Calculations on V₁₀NbW [No. 10] with r2SCAN meta-GGA yield a density of 7.827 g/cm³ and a mean distance to the nearest neighbour of 2.546 Å.
With r2SCAN meta-GGA, we obtain for Cs₂Sc₂Bi₂S [No. 139] a density of 5.367 g/cm³, a mean distance to the nearest neighbour of 3.001 Å, a lattice constant a of 5.013 Å, a lattice constant c of 19.84 Å and a mean distance from the Sc site to its 2 nearest neighbours of 2.506 Å.
With r2SCAN meta-GGA, we obtain for V₂Pt₃ [No. 71] a density of 15.92 g/cm³, a mean distance to the nearest neighbour of 2.663 Å, a lattice constant a of 2.710 Å, a lattice constant b of 3.826 Å, a lattice constant c of 13.82 Å and a mean distance from the V site to its 12 nearest neighbours of 2.727 Å.
Calculations on Ti6RuPd [Pm-3] with DFT (PBEsol) yield a density of 6.676 g/cm³, a mean distance to the nearest neighbour of 2.558 Å, a lattice constant a of 4.974 Å and a mean distance from the Ru site to its 12 nearest neighbours of 2.780 Å.
With HSE06 hybrid DFT, we obtain for CdBe₄SSe₄ [No. 160] a density of 4.456 g/cm³, a mean distance to the nearest neighbour of 2.224 Å, a lattice constant a of 3.708 Å, a lattice constant c of 46.62 Å and a mean distance from the Cd site to its 4 nearest neighbours of 2.568 Å.
With r2SCAN meta-GGA, we obtain for PtIrNi [P3m1] a density of 18.05 g/cm³, a mean distance to the nearest neighbour of 2.592 Å, a lattice constant a of 2.700 Å, a lattice constant c of 13.00 Å and a mean distance from the Ir site to its 12 nearest neighbours of 2.665 Å.
Calculations on CaRuC [No. 129] with r2SCAN meta-GGA yield a density of 4.442 g/cm³, a mean distance to the nearest neighbour of 2.396 Å, a lattice constant a of 3.759 Å, a lattice constant c of 8.104 Å and a mean distance from the Ru site to its 4 nearest neighbours of 2.069 Å.
Calculations on NiNbGe2 [P4/nmm] (spins alternating (100) planes) with DFT (PBEsol) yield a density of 8.466 g/cm³ and a mean distance to the nearest neighbour of 2.507 Å.